Crystal	Space group	Case	Functional	Volume [Å³ per atom]
CuIn2PS2	I-4m2	-	WC	22.7
ordered CaS0.5Te0.5	No. 166	-	LAK	28.3
Pb1 Se6 Ti1 Zr1	No. 146	-	rVV10	26.1
Ga1 O12 Sc6 Y1	No. 148	-	MACE-MPA-0 (machine-learned potential)	12.4
Ba2 Cd1 S4 Sr1	No. 10	-	PBEsol	27.2
CdZn2S3	I-4m2	+1.5% biaxial strain in the (001) plane	vdW-DF-cx	21.9
La1 Pd1 Si1	No. 187	-	AM05	21.7
SrMg2TeO6	R-3	-	HSE06	12.6
ScInF4	C2/c	-	PET-MAD-S 1.6 (machine-learned potential)	16.2
Cu1 Mo3 Rh1 Ti3	No. 146	-	HSE12	14.9
Au3NbSe2Te2	Cmm2	-	SevenNet-0 (machine-learned potential)	31.2
Hf4 Pd1 Pt1	No. 123	+1.2% axial strain in the [001] direction	r2SCAN	19.3